Calculated properties

Q: What does HSE06 + spin-orbit coupling give for the germanium/GaAs0.75P0.125Sb0.125 heterojunction on a (110) GaAs substrate (remark: this method failed a lab check: barrier for electrons)?
A: The conduction band offset E_c(GaAs0.75P0.125Sb0.125) − E_c(Ge) is 0.0545 eV.

Q: What does HSE06 + spin-orbit coupling give for the Cd0.3125Zn0.6875Se/Zn0.5625Mg0.4375S0.8125Se0.1875 heterojunction on a (001) Zn0.875Cd0.125Se substrate?
A: The conduction band offset E_c(Zn0.5625Mg0.4375S0.8125Se0.1875) − E_c(Cd0.3125Zn0.6875Se) is 0.616 eV, the valence band offset E_v(Cd0.3125Zn0.6875Se) − E_v(Zn0.5625Mg0.4375S0.8125Se0.1875) is 0.787 eV, the computed bandgap of Cd0.3125Zn0.6875Se is 1.90 eV and the computed bandgap of Zn0.5625Mg0.4375S0.8125Se0.1875 is 3.30 eV.

Q: What does HSE06 + spin-orbit coupling give for the Al0.3125In0.6875As/In0.375Al0.3125Ga0.3125As heterojunction on a (110) In0.875Al0.125P substrate?
A: The conduction band offset E_c(In0.375Al0.3125Ga0.3125As) − E_c(Al0.3125In0.6875As) is 0.0485 eV, the valence band offset E_v(Al0.3125In0.6875As) − E_v(In0.375Al0.3125Ga0.3125As) is 0.133 eV, the computed bandgap of Al0.3125In0.6875As is 1.04 eV and the computed bandgap of In0.375Al0.3125Ga0.3125As is 1.22 eV.

Task: estimate the HSE06 + spin-orbit coupling result for the Ga0.375In0.625As/Al0.4375In0.5625As heterojunction on a (001) InP substrate.
Answer: conduction band offset E_c(Al0.4375In0.5625As) − E_c(Ga0.375In0.625As) 0.512 eV, valence band offset E_v(Ga0.375In0.625As) − E_v(Al0.4375In0.5625As) 0.246 eV, computed bandgap of Ga0.375In0.625As 0.536 eV and computed bandgap of Al0.4375In0.5625As 1.29 eV

Q: What does HSE06 + spin-orbit coupling give for the Al0.625In0.375Sb/Ga0.4375In0.5625Sb heterojunction on a (001) In0.9375Ga0.0625Sb substrate (remark: a layer has next to no gap)?
A: The conduction band offset E_c(Ga0.4375In0.5625Sb) − E_c(Al0.625In0.375Sb) is -0.706 eV, the valence band offset E_v(Al0.625In0.375Sb) − E_v(Ga0.4375In0.5625Sb) is -0.249 eV, the computed bandgap of Al0.625In0.375Sb is 0.852 eV and the computed bandgap of Ga0.4375In0.5625Sb is -0.102 eV.

Q: What does HSE06 + spin-orbit coupling give for the InSb0.25As0.75/gallium antimonide heterojunction on a (001) InSb0.25As0.75 substrate?
A: The conduction band offset E_c(GaSb) − E_c(InSb0.25As0.75) is 0.734 eV, the valence band offset E_v(InSb0.25As0.75) − E_v(GaSb) is -0.386 eV, the computed bandgap of InSb0.25As0.75 is 0.0541 eV and the computed bandgap of GaSb is 0.401 eV.

Q: What does HSE06 + spin-orbit coupling give for the Ga0.5In0.5Sb/In0.0625Al0.625Ga0.3125Sb heterojunction on a (001) In0.25Al0.75Sb substrate?
A: The conduction band offset E_c(In0.0625Al0.625Ga0.3125Sb) − E_c(Ga0.5In0.5Sb) is 0.645 eV, the valence band offset E_v(Ga0.5In0.5Sb) − E_v(In0.0625Al0.625Ga0.3125Sb) is 0.276 eV, the computed bandgap of Ga0.5In0.5Sb is 0.271 eV and the computed bandgap of In0.0625Al0.625Ga0.3125Sb is 1.19 eV.

Q: What does HSE06 + spin-orbit coupling give for the germanium/Ge0.96875Si0.03125 heterojunction on a (001) Si0.03Ge0.97 substrate?
A: The conduction band offset E_c(Ge0.96875Si0.03125) − E_c(Ge) is -0.00243 eV, the valence band offset E_v(Ge) − E_v(Ge0.96875Si0.03125) is 0.0303 eV, the computed bandgap of Ge is 0.715 eV and the computed bandgap of Ge0.96875Si0.03125 is 0.742 eV.

Q: What does HSE06 + spin-orbit coupling give for the Cd0.8125Hg0.1875S/Hg0.125Zn0.875S0.125Se0.875 heterojunction on a (001) GaAs substrate?
A: The conduction band offset E_c(Hg0.125Zn0.875S0.125Se0.875) − E_c(Cd0.8125Hg0.1875S) is 0.740 eV, the valence band offset E_v(Cd0.8125Hg0.1875S) − E_v(Hg0.125Zn0.875S0.125Se0.875) is -0.480 eV, the computed bandgap of Cd0.8125Hg0.1875S is 1.67 eV and the computed bandgap of Hg0.125Zn0.875S0.125Se0.875 is 1.93 eV.

Q: What does HSE06 + spin-orbit coupling give for the In0.25Al0.5625Ga0.1875As/GaSb0.4375As0.5625 heterojunction on a (001) GaAs substrate?
A: The conduction band offset E_c(GaSb0.4375As0.5625) − E_c(In0.25Al0.5625Ga0.1875As) is -0.103 eV, the valence band offset E_v(In0.25Al0.5625Ga0.1875As) − E_v(GaSb0.4375As0.5625) is -0.810 eV, the computed bandgap of In0.25Al0.5625Ga0.1875As is 1.78 eV and the computed bandgap of GaSb0.4375As0.5625 is 0.866 eV.

Task: estimate the HSE06 + spin-orbit coupling result for the GaP0.125As0.875/Ga0.6875Al0.3125As heterojunction on a (001) GaAs substrate.
Answer: conduction band offset E_c(Ga0.6875Al0.3125As) − E_c(GaP0.125As0.875) 0.169 eV, valence band offset E_v(GaP0.125As0.875) − E_v(Ga0.6875Al0.3125As) 0.148 eV, computed bandgap of GaP0.125As0.875 1.40 eV and computed bandgap of Ga0.6875Al0.3125As 1.72 eV

Task: estimate the HSE06 + spin-orbit coupling result for ZnO/Mg0.1875Zn0.8125O on ZnO(10−10).
Answer: conduction band offset E_c(Mg0.1875Zn0.8125O) − E_c(ZnO) 0.232 eV, computed bandgap of ZnO 2.47 eV and computed bandgap of Mg0.1875Zn0.8125O 2.84 eV